DFT results

Q: What does RPBE//r2SCAN+rVV10 give for the reaction O-Hf(NEtMe)3* + AcOH → O-Hf(NEtMe)2(OAc)* + HNEtMe (co-reactant's ligand exchange; following O-H* + Hf(NEtMe)4 → O-Hf(NEtMe)3* + HNEtMe; the grafted Hf is bonded to one O and one OH of the surface) on α-cristobalite SiO2(101) with 4.9 single silanols per nm² (1.63 nm² cell) (remark: r2SCAN+rVV10 missed its lab check on barriers; a higher saddle may lie on the way; the saddle may be that of another motion)?
A: The Ea from the adsorbed state is 0.74 eV and the saddle-point energy relative to the separated reactants is 0.52 eV.

Task: estimate the RPBE//r2SCAN+rVV10 result for the reaction Si2H6(g) + Cl* → SiH3* + SiH3Cl(g) (exchange with a surface group; the two bonds swap partners) at a surface Si atom on (2×1) phase of Cl-covered Si(001) (2.36 nm² supercell) (remark: not checked against measurements).
Answer: Ea from the adsorbed state 3.18 eV, saddle-point energy relative to the separated reactants 3.31 eV and reverse barrier from the adsorbed products 2.25 eV

Q: What does RPBE//r2SCAN+rVV10 give for the reaction GeH4(g) + Cl* → H* + GeH3Cl(g) (exchange with a surface group; the two bonds swap partners) at a surface Si atom on chlorine-terminated Si(001)-2×1 surface with one germanium atom just beneath the reaction site (2.36 nm² supercell) (remark: not checked against measurements)?
A: The Ea from the adsorbed state is 2.08 eV, the saddle-point energy relative to the separated reactants is 2.20 eV, the reverse barrier from the adsorbed products is 1.15 eV and the overall activation energy, largest rise from any state to a later one, with desorption included is 2.20 eV.

Task: estimate the rev-vdW-DF2//r2SCAN+rVV10 result for the reaction N-SiH(NMe2)2* + N2H4 → N-SiH(NMe2)(NHNH2)* + HNMe2 (co-reactant's ligand exchange; following N-H* + SiH(NMe2)3 → N-SiH(NMe2)2* + HNMe2; the grafted Si is bonded to one NH of the surface) on β-Si₃N₄(0001) bearing 6.0 NH₂ groups and 6.0 NH groups per nm² (1.50 nm² supercell) (remark: r2SCAN+rVV10 missed its lab check on barriers; a higher saddle may lie on the way).
Answer: Ea from the adsorbed state 1.52 eV, saddle-point energy relative to the separated reactants 1.06 eV, reverse barrier from the adsorbed products 1.25 eV and overall activation energy, largest rise from any state to a later one, with desorption included 1.52 eV